With DFT-LDA, we obtain for RbCo3O6 (space group C2/m, no. 12) a density of states within about 0.2 eV of the Fermi energy of 0.719 states/eV per atom, an electron spin polarization in an energy window around EF of -80.33 % and a highest spin magnetic moment among all atomic sites of 0.544 μ_B.

Calculations on LaAu2SbAs (space group P4/nmm, no. 129) (in the unit cell of LaPd2SbAs) with GGA-PBEsol (remark: doubtful) yield a density of states within about 0.2 eV of the Fermi energy of 0.251 states/eV per atom.